crystal, system, method, remark, result
a-In2O3, "In atom (bonded to 6 O; 3.62 Å from the defect) at interstitial H (charge +1; as a hydroxyl; nearest metals In at 2.6 Å, In at 2.6 Å, In at 2.6 Å, In at 2.7 Å and In at 2.8 Å)", LAK on r2SCAN geometries, "such values missed their lab check, which had only other elements; a learned potential made the glass", quadrupole coupling C_Q of ¹¹⁵In 168 MHz
amorphous In-Zn oxide (In:Zn = 2:1), "In atom (bonded to 6 O; 3.89 Å from the defect) at an O vacancy holding two H (charge 0; as two H on metals; the missing O was bonded to 2 In and 2 Zn; nearest metals Zn at 2.1 Å, In at 2.3 Å, In at 2.5 Å, In at 3.0 Å and Zn at 3.3 Å)", HSE06 on r2SCAN geometries, "such values missed their lab check, which had only other elements; a learned potential made the glass; includes a lasting rearrangement of the glass", quadrupole coupling C_Q of ¹¹⁵In -78 MHz
non-crystalline In–Ga–Zn oxide with [In]:[Ga]:[Zn] = 2:1:3, "In atom (bonded to 6 O; to 5 O without the defect; 3.84 Å from the defect) at an O vacancy holding two H (charge +2; as one H on metal and a hydroxyl; the missing O was bonded to 2 In and 2 Zn; nearest metals In at 2.1 Å, In at 2.2 Å, Zn at 2.6 Å, Zn at 3.1 Å and Zn at 3.2 Å)", r2SCAN meta-GGA, "such values missed their lab check, which had only other elements; a learned potential made the glass", quadrupole coupling C_Q of ¹¹⁵In 89 MHz; field-gradient asymmetry η 0.63
non-crystalline In–Ga–Zn oxide with [In]:[Ga]:[Zn] = 3:1:1, "In atom (with a share of the trapped electrons; neighbours O at 2.13, 2.13 and 2.18 Å; nearest metal Ga at 2.60 Å; 2.73 Å from the defect) at interstitial H (charge -1; as a hydroxyl; nearest metals In at 2.7 Å, In at 2.7 Å, In at 2.7 Å, In at 2.8 Å and Ga at 3.1 Å)", LAK on r2SCAN geometries, "such values missed their lab check, which had only other elements; a learned potential made the glass; metals trap two of the electrons, and in HSE06 such forms are almost never as stable as charge +1; includes a lasting rearrangement of the glass", quadrupole coupling C_Q of ¹¹⁵In -426 MHz; field-gradient asymmetry η 0.24
amorphous In-Ga oxide (In:Ga = 1:2), "In atom (bonded to 5 O; to 6 O without the defect; 3.12 Å from the defect) at an O vacancy (charge 0; the missing O was bonded to 3 Ga; nearest metals Ga at 1.5 Å, Ga at 1.6 Å, Ga at 2.6 Å, In at 3.1 Å and Ga at 3.4 Å)", r2SCAN meta-GGA, "such values missed their lab check, which had only other elements; a learned potential made the glass", quadrupole coupling C_Q of ¹¹⁵In -393 MHz; field-gradient asymmetry η 0.68
non-crystalline In–Ga–Zn oxide with [In]:[Ga]:[Zn] = 10:1:1, "In atom (bonded to 6 O at 2.12 to 2.27 Å), defect-free, melt-quenched sample 6", HSE06 on r2SCAN geometries, "such values missed their lab check, which had only other elements; a learned potential made the glass", quadrupole coupling C_Q of ¹¹⁵In 192 MHz
amorphous indium zinc oxide with an atomic In:Zn ratio of 1:1, "In atom (bonded to 5 O and 1 H; to 6 O without the defect; 1.95 Å from the defect) at an O vacancy holding two H (charge 0; as two H on metals; the missing O was bonded to 3 In; nearest metals In at 1.9 Å, In at 2.3 Å, In at 2.4 Å, Zn at 3.2 Å and Zn at 3.3 Å)", r2SCAN meta-GGA, "such values missed their lab check, which had only other elements; a learned potential made the glass; includes a lasting rearrangement of the glass", quadrupole coupling C_Q of ¹¹⁵In 98 MHz; field-gradient asymmetry η 0.60
non-crystalline In–Ga–Zn oxide with [In]:[Ga]:[Zn] = 4:1:1, "In atom (bonded to 5 O; to 6 O without the defect; 3.64 Å from the defect) at interstitial H (charge -1; as H on metal; nearest metals In at 1.8 Å, Zn at 2.0 Å, In at 2.6 Å, Ga at 3.0 Å and Ga at 3.2 Å)", LAK on r2SCAN geometries, "such values missed their lab check, which had only other elements; a learned potential made the glass; usually not the lowest form at this charge", quadrupole coupling C_Q of ¹¹⁵In 202 MHz
non-crystalline In–Ga–Zn oxide with [In]:[Ga]:[Zn] = 2:3:1, "In atom (bonded to 5 O; to 4 O without the defect; 3.17 Å from the defect) at interstitial H (charge -1; as H on metal; nearest metals Ga at 1.7 Å, Zn at 1.8 Å, Ga at 2.7 Å, Ga at 3.1 Å and In at 3.2 Å)", LAK on r2SCAN geometries, "such values missed their lab check, which had only other elements; a learned potential made the glass; usually not the lowest form at this charge", quadrupole coupling C_Q of ¹¹⁵In -334 MHz
amorphous In-Ga oxide (In:Ga = 1:1), "In atom (bonded to 5 O; 3.52 Å from the defect) at an O vacancy (charge +2; the missing O was bonded to 3 In and 1 Ga; nearest metals In at 2.4 Å, In at 2.4 Å, Ga at 2.5 Å, In at 2.6 Å and Ga at 3.1 Å)", HSE06 on r2SCAN geometries, "such values missed their lab check, which had only other elements; a learned potential made the glass; includes a lasting rearrangement of the glass", quadrupole coupling C_Q of ¹¹⁵In -208 MHz
amorphous indium zinc oxide with an atomic In:Zn ratio of 5:1, "In atom (bonded to 6 O at 2.07 to 2.58 Å), defect-free, melt-quenched sample 4", HSE06 on r2SCAN geometries, "such values missed their lab check, which had only other elements; a learned potential made the glass", quadrupole coupling C_Q of ¹¹⁵In 169 MHz
amorphous In-Ga oxide (In:Ga = 2:1), "In atom (bonded to 6 O at 2.10 to 2.43 Å), defect-free, quenched sample 5", HSE06 on r2SCAN geometries, "such values missed their lab check, which had only other elements; a learned potential made the glass", quadrupole coupling C_Q of ¹¹⁵In 252 MHz
non-crystalline In–Ga–Zn oxide with [In]:[Ga]:[Zn] = 2:1:2, "In atom (with a share of the trapped electrons; neighbours O at 2.22, 2.26, 2.32 and 2.35 Å; nearest metal Zn at 2.97 Å; 1.72 Å from the defect) at an O vacancy (charge 0; the missing O was bonded to 3 In and 1 Zn; nearest metals In at 1.7 Å, Zn at 1.8 Å, In at 2.1 Å, In at 2.6 Å and Zn at 3.5 Å)", LAK on r2SCAN geometries, "such values missed their lab check, which had only other elements; a learned potential made the glass", quadrupole coupling C_Q of ¹¹⁵In -192 MHz; field-gradient asymmetry η 0.60
amorphous In-Ga oxide (In:Ga = 3:1), "In atom (bonded to 6 O; 3.88 Å from the defect) at an O vacancy holding one H (charge -1; as H on metal; the missing O was bonded to 4 In; nearest metals In at 2.0 Å, In at 2.3 Å, In at 2.3 Å, In at 2.3 Å and In at 3.6 Å)", HSE06 on r2SCAN geometries, "such values missed their lab check, which had only other elements; a learned potential made the glass; it may ionize in a larger cell; metals trap two of the electrons, and in HSE06 such forms are almost never as stable as charge +1; the sign means little, as η is near 1", quadrupole coupling C_Q of ¹¹⁵In -224 MHz
amorphous In-Ga-Zn oxide (In:Ga:Zn = 3:2:1), "In atom (bonded to 5 O; to 6 O without the defect; 2.21 Å from the defect) at an O vacancy (charge +2; the missing O was bonded to 1 In and 2 Ga; nearest metals In at 2.2 Å, Ga at 2.4 Å, Ga at 3.2 Å, In at 3.7 Å and Ga at 3.8 Å)", LAK on r2SCAN geometries, "such values missed their lab check, which had only other elements; a learned potential made the glass", quadrupole coupling C_Q of ¹¹⁵In 325 MHz